Simulation summary

With a mean-field microkinetic model on optB88-vdW//rev-vdW-DF2 (worse than guessing on published processes), we obtain for thermal ALD of Ir on Ir(211) from Ir(hfac)(CO)2, then N2H4 (doses: 10 Pa for 2 s then 100 Pa for 10 s, with 5 s purges, hfac: hexafluoroacetylacetonate) (remark: this model missed its lab check; every site acts as a step edge in the model; the precursor already loosens a ligand as it lands; the model has no sink for the precursor's carbon, so any that stays limits growth; no growth of Ir, with solid C favoured; that may be false, as this functional puts deposition too far uphill) a net Ir GPC at 100 °C of 0.00 atoms/nm².